First-principles data

## α-cristobalite SiO2(101) with 4.9 single silanols per nm², band of the bend of OH bonded to Hf (mixed with the torsion of OH bonded to Si; one mode per cell) at the reacting site after the step O-HfCl3* + H2O → O-HfCl2(OH)* + HCl (earlier: HfCl4 binds at O-H and loses Cl as HCl), 1.6 nm² cell
r²SCAN+rVV10 results
remark: such values missed their lab check in r2SCAN+rVV10; the product may have lower forms
harmonic wavenumber: 636 cm-1
harmonic wavenumber with D in place of H: 474 cm-1

## hydroxylated m-HfO2(-111) surface (OH coverage: 2.3 nm⁻² terminal, 2.3 nm⁻² bridging), band of the antisymmetric deformation of CH3 bonded to O (6 modes per cell) at the reacting site after the step O-H* + Hf(OMe)4 → O-Hf(OMe)3* + MeOH, cell area 1.3 nm²
rev-vdW-DF2 results
remark: such values missed their lab check in r2SCAN+rVV10; the product may have lower forms
harmonic wavenumber (intensity-weighted mean): 1445 cm-1

## diamond cubic Si (space group Fd-3m), As on Si's site next to interstitial C, charge +1, C1 symmetry, local vibrational mode: the 2nd highest of 2, mainly a stretch of Si-C
HSE06 at r²SCAN's lattice results
harmonic wavenumber (64-site cell, one k-point): 935 cm-1

## alpha-aluminium oxide, carbon–carbon complex (C_Al–C_Al), charge -4, C1 symmetry, local vibrational mode: the 3rd highest of 5, mainly a stretch of O-C
RPBE at r²SCAN's lattice results
remark: its lab check passed, but had no case like this
harmonic wavenumber: 1129 cm-1

## β-Si3N4 (space group P63/m), Si on N's site next to Ti on Si's site, charge +3, Cs symmetry, local vibrational mode: the 2nd highest of 4, mostly of atoms other than the defect's Si, in a phonon gap
r²SCAN results
remark: its lab check passed, but had no case like this
harmonic wavenumber: 827 cm-1
harmonic wavenumber (³⁰Si in place of ²⁸Si at the defect's Si): 826 cm-1